1. amorphous 10:1:1 indium-gallium-zinc oxide, O atom (bonded to 3 In; to 4 In without the defect; 3.90 Å from the defect) at an O vacancy holding one H (charge -1; as H on metal; the missing O was bonded to 2 In and 1 Ga; nearest metals Ga at 2.0 Å, In at 2.7 Å, In at 3.0 Å, In at 3.1 Å and In at 3.4 Å): r2SCAN meta-GGA (remark: such values missed their lab check; a learned potential made the glass; it may ionize in a larger cell; metals trap two of the electrons, and in HSE06 such forms are almost never as stable as charge +1; includes a lasting rearrangement of the glass) quadrupole coupling C_Q of ¹⁷O 6.29 MHz, field-gradient asymmetry η 0.63
2. amorphous 4:2:3 indium-gallium-zinc oxide, O atom (bonded to 3 In and 1 Zn; 2.91 Å from the defect) at interstitial H (charge +1; as a hydroxyl; nearest metals Zn at 2.4 Å, Zn at 2.5 Å, Ga at 2.6 Å, In at 2.7 Å and In at 2.8 Å): LAK on r2SCAN geometries (remark: such values missed their lab check; a learned potential made the glass; the sign means little, as η is near 1) quadrupole coupling C_Q of ¹⁷O 0.91 MHz
3. amorphous 4:1:1 indium-gallium-zinc oxide, O atom (bonded to 2 In and 1 Ga; 3.78 Å from the defect) at interstitial H (charge +1; as a hydroxyl; nearest metals In at 2.7 Å, In at 2.7 Å, In at 2.8 Å, In at 3.0 Å and In at 3.1 Å): HSE06 on r2SCAN geometries (remark: such values missed their lab check; a learned potential made the glass; the structure isn't a minimum in HSE06; includes a lasting rearrangement of the glass) quadrupole coupling C_Q of ¹⁷O 4.22 MHz
4. amorphous oxide of Ga and Zn in the atomic ratio 1:1, O atom (bonded to 1 Ga and 2 Zn; 2.59 Å from the defect) at interstitial H (charge -1; as a hydroxyl; nearest metals Ga at 2.3 Å, Zn at 2.5 Å, Zn at 2.8 Å, Zn at 2.9 Å and Zn at 3.0 Å): HSE06 on r2SCAN geometries (remark: such values missed their lab check; a learned potential made the glass; metals trap two of the electrons, and in HSE06 such forms are almost never as stable as charge +1; includes a lasting rearrangement of the glass) quadrupole coupling C_Q of ¹⁷O 4.78 MHz
5. amorphous InGaZnO4 of low density (5.53 g/cm³), O atom (bonded to 2 In and 2 Zn; 2.51 Å from the defect) at interstitial H (charge -1; as H on metal; nearest metals Zn at 1.7 Å, In at 1.9 Å, Zn at 3.0 Å, Ga at 3.3 Å and Ga at 3.5 Å): LAK on r2SCAN geometries (remark: such values missed their lab check; a learned potential made the glass; usually not the lowest form at this charge) quadrupole coupling C_Q of ¹⁷O -2.38 MHz
6. amorphous In-Ga-Zn oxide (In:Ga:Zn = 2:2:1), O atom (bonded to 3 In; 3.85 Å from the defect) at interstitial H (charge -1; as H on metal; nearest metals Zn at 1.6 Å, In at 2.0 Å, In at 3.3 Å, Ga at 3.4 Å and In at 3.6 Å): LAK on r2SCAN geometries (remark: such values missed their lab check; a learned potential made the glass; usually not the lowest form at this charge; includes a lasting rearrangement of the glass) quadrupole coupling C_Q of ¹⁷O 4.12 MHz
7. amorphous In-Ga-Zn oxide (In:Ga:Zn = 3:1:1), O atom (bonded to 2 In, 1 Ga and 1 Zn; 3.90 Å from the defect) at interstitial H (charge -1; as a hydroxyl; nearest metals Zn at 2.5 Å, Ga at 2.5 Å, Zn at 2.5 Å, In at 2.6 Å and In at 2.8 Å): HSE06 on r2SCAN geometries (remark: such values missed their lab check; a learned potential made the glass; it may ionize in a larger cell; metals trap two of the electrons, and in HSE06 such forms are almost never as stable as charge +1; includes a lasting rearrangement of the glass) quadrupole coupling C_Q of ¹⁷O -2.12 MHz
8. amorphous 2:3:1 indium-gallium-zinc oxide, O atom (bonded to 2 In and 1 Ga; 2.82 Å from the defect) at an O vacancy (charge 0; the missing O was bonded to 1 In and 2 Ga; nearest metals Ga at 1.4 Å, Ga at 1.7 Å, In at 2.3 Å, Ga at 3.5 Å and Zn at 3.6 Å): r2SCAN meta-GGA (remark: such values missed their lab check; a learned potential made the glass) quadrupole coupling C_Q of ¹⁷O 4.76 MHz, field-gradient asymmetry η 0.66
9. amorphous 1:3:6 indium-gallium-zinc oxide, O atom (bonded to 2 Ga and 1 Zn; 3.41 Å from the defect) at an O vacancy holding one H (charge -1; as H on metal; the missing O was bonded to 1 In, 1 Ga and 1 Zn; nearest metals Ga at 2.1 Å, Zn at 2.3 Å, Zn at 3.1 Å, In at 3.4 Å and Zn at 3.5 Å): HSE06 on r2SCAN geometries (remark: such values missed their lab check; a learned potential made the glass; it may ionize in a larger cell; metals trap two of the electrons, and in HSE06 such forms are almost never as stable as charge +1) quadrupole coupling C_Q of ¹⁷O 5.25 MHz
10. amorphous In-Zn oxide (In:Zn = 1:2), O atom (bonded to 1 In and 3 Zn at 1.98 to 2.15 Å), defect-free, quenched sample 2: r2SCAN meta-GGA (remark: such values missed their lab check; a learned potential made the glass) quadrupole coupling C_Q of ¹⁷O 3.10 MHz, field-gradient asymmetry η 0.36
11. amorphous 5:1:3 indium-gallium-zinc oxide, O atom (bonded to 3 In and 1 Zn; to 3 In without the defect; 3.73 Å from the defect) at an O vacancy holding one H (charge -1; as H on metal; the missing O was bonded to 3 In and 1 Zn; nearest metals In at 1.7 Å, Zn at 2.1 Å, In at 2.5 Å, In at 2.6 Å and In at 3.4 Å): LAK on r2SCAN geometries (remark: such values missed their lab check; a learned potential made the glass; it may ionize in a larger cell; metals trap two of the electrons, and in HSE06 such forms are almost never as stable as charge +1) quadrupole coupling C_Q of ¹⁷O 2.13 MHz
12. amorphous In-Ga-Zn oxide (In:Ga:Zn = 5:1:6), O atom (bonded to 3 In and 1 Ga at 1.82 to 2.52 Å), defect-free, quenched sample 1: r2SCAN with semicore states (remark: such values missed their lab check; a learned potential made the glass) quadrupole coupling C_Q of ¹⁷O -4.08 MHz
13. amorphous In-Ga-Zn oxide (In:Ga:Zn = 2:1:2), O atom (bonded to 2 In, 1 Ga and 1 Zn at 1.91 to 2.30 Å), defect-free, quenched sample 3: LAK on r2SCAN geometries (remark: such values missed their lab check; a learned potential made the glass) quadrupole coupling C_Q of ¹⁷O -1.89 MHz
14. amorphous 2:1:1 indium-gallium-zinc oxide, O atom (bonded to 1 In, 1 Ga and 2 Zn at 1.88 to 2.25 Å), defect-free, quenched sample 3: LAK on r2SCAN geometries (remark: such values missed their lab check; a learned potential made the glass; the sign means little, as η is near 1) quadrupole coupling C_Q of ¹⁷O -2.32 MHz
15. amorphous In-Ga oxide (In:Ga = 1:2), O atom (bonded to 2 In and 1 Ga; 3.15 Å from the defect) at an O vacancy (charge 0; the missing O was bonded to 2 In and 2 Ga; nearest metals Ga at 1.5 Å, In at 1.9 Å, In at 2.3 Å, Ga at 2.5 Å and Ga at 3.4 Å): LAK on r2SCAN geometries (remark: such values missed their lab check; a learned potential made the glass) quadrupole coupling C_Q of ¹⁷O 3.94 MHz
16. amorphous 1:3:2 indium-gallium-zinc oxide, O atom (bonded to 1 In, 1 Ga and 2 Zn; 3.06 Å from the defect) at interstitial H (charge +1; as a hydroxyl; nearest metals Zn at 2.4 Å, In at 2.5 Å, In at 2.8 Å, Ga at 2.9 Å and Zn at 2.9 Å): LAK on r2SCAN geometries (remark: such values missed their lab check; a learned potential made the glass) quadrupole coupling C_Q of ¹⁷O 1.36 MHz